- Sr2LuPO6 [No. 225]: SevenNet-0 (machine-learned potential) bulk modulus 185 GPa
- TaNb4Mo [No. 65], uniaxially strained by -1% along [100]: PBEsol density of states within about 0.2 eV of the Fermi level 1.173 states/eV per atom, energy relative to the unstrained cell 1.015 meV/atom, uniaxial stress, positive in tension -1.842 GPa
- HgTl2PbBr4 [No. 12], -1.5% (010) biaxial strain: PET-OMat-S (machine-learned potential) volume 36.5 Å³ per atom
- BeCdGe2As4 [No. 82]: PBEsol (remark: doubtful) mean electron effective mass 0.20 electron masses
- Zn2HgGe3As6 [No. 5]: SevenNet-0 (machine-learned potential) formation energy -0.10 eV per atom
- SrCd2Si2 [No. 139]: PBEsol+D3 calculated band gap 0.00 eV
- HfTiZrPd [P4mm]: HISS+SOC calculated band gap 0.00 eV
- ScLiSTe [No. 166]: PET-OMat-S (machine-learned potential) shear modulus (Hill average) 14.83 GPa, Young's modulus (Hill average) 40.24 GPa, elastic constant C11 64.07 GPa, elastic constant C12 43.41 GPa, elastic constant C13 32.77 GPa, elastic constant C33 75.62 GPa
- TiCuAl [No. 74]: EAM (force field) lowest optical phonon at the zone centre (negative if imaginary) -35.35 cm⁻¹
- CaSb2S4 [No. 166]: rev-vdW-DF2 formation energy -0.89 eV per atom
- RuPt2Zn [No. 123]: r²SCAN resistivity at 300 K 17.2 μΩ cm
- TlTeS [No. 1], +1.5% (001) biaxial strain: DD-r2SCANH calculated smallest direct gap 1.651 eV
- InGa2BAs2P2 [No. 8]: HSE06 hole mass (harmonic mean over directions) 0.194 m_e, energy of mixing from InGa2BAs4 and InGa2BP4 in the Cm structure -4.383 meV/atom
- Cs2KAuF6 [Fm-3m]: r²SCAN volume 19.9 Å³ per atom
- TiNbSnC [P63mc]: PBEsol lowest optical phonon at the zone centre (negative if imaginary) 72.11 cm⁻¹, resistivity from phonons at 300 K (in the basal plane) 18.13 μΩ cm, resistivity from phonons at 300 K (along c) 52.72 μΩ cm, electron-phonon coupling constant λ 0.497, electrons' mean free path at 300 K 5.937 nm
- BaOsRuO6 [No. 149]: r²SCAN density of states within about 0.2 eV of the Fermi level 0.554 states/eV per atom